According to HSE06 hybrid DFT, As1 N11 Ta2 Zr10 (No. 1) has an electronic DOS in a window of about ±0.4 eV centered on the Fermi energy of 0.275 states/eV per atom.

At the HSE06 hybrid DFT level, a niobium atom occupying a tantalum lattice site in C2 N2 Ta1 Ti3 (No. 166) (1 out of 4) shows an electronic DOS in a window of about ±0.4 eV centered on the Fermi energy of 0.295 states/eV per atom.